Computed values

Calculations on the etch step (*Ge)2(*SiH)Ge• + SF6(g) → (*Ge)2(*SiH)GeF + SF5(g) (the dangling bond taking F from SF6) on (2×1)-reconstructed Si0.5Ge0.5(100) surface with each dimer atom terminated by one hydrogen atom (1.22 nm² slab model) with r2SCAN+rVV10 (remark: one random arrangement of the alloy) yield a newly formed Ge–F bond distance in the product state of 1.77 Å.